PET-OMAD-S (machine-learned potential) run on calcium vanadium nitride Ca₂VN₃ (C2/c), (001) biaxial strain, ε = +1.5% finished: strain energy per atom = 3.558 meV per atom, ⟨σ∥⟩ (tension positive) = 2.682 GPa
PET-OMat-S (machine-learned potential) run on rutile hafnia, (001) biaxial strain, ε = -1.5% finished: strain energy per atom = 6.606 meV per atom, ⟨σ∥⟩ (tension positive) = -5.634 GPa
PET-OMat-S+D3(BJ) (machine-learned potential) run on double perovskite Ba₂ScNbO₆, (001) biaxial strain, ε = -1.6% finished: strain energy per atom = 7.430 meV per atom, ⟨σ∥⟩ (tension positive) = -5.413 GPa
SevenNet-l3i5 (machine-learned potential) run on ordered Ge₀.₅Si₀.₅O₂ (P2₁), +3% uniaxial strain parallel to [100] finished: strain energy per atom = 2.248 meV per atom, σ_uniaxial (tensile > 0) = 1.539 GPa
PET-OMat-S (machine-learned potential) run on AlB2N3 (Cmc21), +3.6% shear strain between [010] and [001] finished: strain energy per atom = 7.164 meV per atom, τ_shear = 8.642 GPa
PBE run on kesterite-type CZTS, uniaxial [001] strain of +1.6%, laterally clamped finished: strain energy per atom = 1.293 meV per atom, σ_uniaxial (tensile > 0) = 1.423 GPa
SevenNet-l3i5 (machine-learned potential) run on ScAlO3 (Cm), -2.4% uniaxial strain along [100] finished: strain energy per atom = 2.779 meV per atom, σ_uniaxial (tensile > 0) = -3.295 GPa
PET-OMat-S (machine-learned potential) run on ordered W₀.₅Mo₀.₅O₃ (Pmm2), +3% uniaxial strain parallel to [100] finished: strain energy per atom = 17.90 meV per atom, σ_uniaxial (tensile > 0) = 13.09 GPa
PET-OMat-S (machine-learned potential) run on FeAl2O4 (Fd-3m), +0.75% biaxial strain in the (001) plane finished: strain energy per atom = 0.671 meV per atom, ⟨σ∥⟩ (tension positive) = 1.394 GPa
PBE run on gamma-bismuth stannate, -1% uniaxial strain parallel to [001] finished: strain energy per atom = 0.955 meV per atom, σ_uniaxial (tensile > 0) = -1.952 GPa
HSE06 run on Al8P4Sb3As (R3m), -3% biaxial strain in the (0001) plane (remark: doubtful: it includes the strain energy of another functional's geometry) finished: strain energy per atom = 25.08 meV per atom
PET-MAD-S 1.6 (machine-learned potential) run on hafnium titanium nitride HfTi₅N₆ (C2/m), (010) biaxial strain, ε = +1.6% finished: strain energy per atom = 7.425 meV per atom, ⟨σ∥⟩ (tension positive) = 7.255 GPa